Calculated properties

Formula	Case	Functional	Remark	E_elec(products) − E_elec(reactants) [eV]	Reaction free energy at 200 °C with each gas at 1 bar [eV]	Reaction free energy at 300 °C with each gas at 1 bar [eV]	Reaction free energy at 400 °C with each gas at 1 bar [eV]
the reaction 9 NiSi2(s) + Ni(CH2CHCH2)Cp(g) → 10 NiSi(s) + 8 SiC(s) + 5 H2(g)	-	rev-vdW-DF2	this method missed its lab check, putting depositions too far uphill	-7.08	-9.55	-9.84	-10.15
reaction MoO2(acac)2(g) + 6 SiH(CH3)3(g) → Mo(s) + 6 Si(CH3)3(OH)(g) + 5/2 CHCCCH(g) + 9/2 H2(g)	acac: acetylacetonate	RPBE//rev-vdW-DF2	this method missed its lab check, putting depositions too far uphill	6.28	0.97	0.02	-0.96
reaction Ru(C2H5)Cp(CO)2(g) + 16 N2O(g) → Ru(s) + 9 CO2(g) + 5 H2(g) + 16 N2(g)	-	optB88-vdW//rev-vdW-DF2	this method missed its lab check, putting depositions too far uphill	-38.06	-48.10	-49.86	-51.67
the reaction Rh(acac)3(g) + 3 AlH3(N(CH3)3)(g) → Rh(s) + 3 AlH2(acac)(g) + 3 N(CH3)3(g) + 3/2 H2(g)	acac: acetylacetonate	rev-vdW-DF2	this method missed its lab check, putting depositions too far uphill	-3.96	-6.75	-7.27	-7.80
the reaction NbF5(g) + 13/2 Si2H6(g) → NbSi2(s) + 5/4 SiF4(g) + 39/4 SiH4(g)	-	r2SCAN+rVV10//rev-vdW-DF2	this method missed its lab check, putting depositions too far uphill	-4.78	-6.15	-6.41	-6.64
reaction Mo(C6H6)2(gas) + 4 Si2Cl6(gas) ⟶ MoSi2(solid) + 2 C6H6(gas) + 6 SiCl4(gas)	-	RPBE//rev-vdW-DF2	this method missed its lab check, putting depositions too far uphill	-3.71	-5.50	-5.84	-6.17
reaction WCl5(g) → W(s) + 5/2 Cl2(g)	-	RPBE//rev-vdW-DF2	this method missed its lab check, putting depositions too far uphill	5.06	4.17	4.01	3.84
the reaction Co(iPr-dad)2(g) + 2 SiH2I2(g) → CoSi2(s) + 3 CH3CCH(g) + 2 CH3CN(g) + 1/2 C2H4(g) + 2 HCN(g) + 5 H2(g) + 4 HI(g)	iPr-dad: 1,4-diisopropyl-1,4-diazabutadiene	rev-vdW-DF2	this method missed its lab check, putting depositions too far uphill	13.76	2.30	0.30	-1.70
reaction Ta(CH3)3Cl2(g) + 5 AlI3(g) → Ta(s) + 3 Al(CH3)I2(g) + 2 AlClI2(g) + 5/2 I2(g)	-	r2SCAN+rVV10//rev-vdW-DF2	this method missed its lab check, putting depositions too far uphill	3.83	2.68	2.45	2.22
reaction 2 Rh(acac)3(g) + 15/2 Al(CH3)2Cl(g) → Rh2Al5(s) + 5/2 AlCl3(g) + 6 CH3CHCH2(g) + 6 C2H4(g) + 3/2 C2H2(g) + 12 CO(g) + 12 H2(g)	acac: acetylacetonate	RPBE//rev-vdW-DF2	this method missed its lab check, putting depositions too far uphill	18.70	-4.60	-8.72	-12.82
the reaction 6 AlH3(N(CH3)3)(g) + 1/2 [ScI3]2(g) → Al3Sc(s) + 3 AlI(g) + 6 N(CH3)3(g) + 9 H2(g)	-	rev-vdW-DF2	this method missed its lab check, putting depositions too far uphill	4.64	-2.72	-4.14	-5.57
the reaction NiCp2(g) + SiH3CH3(g) → NiSi(s) + 11/5 CpH(g) + 7/5 H2(g)	-	RPBE//rev-vdW-DF2	this method missed its lab check, putting depositions too far uphill	-0.91	-1.84	-2.02	-2.20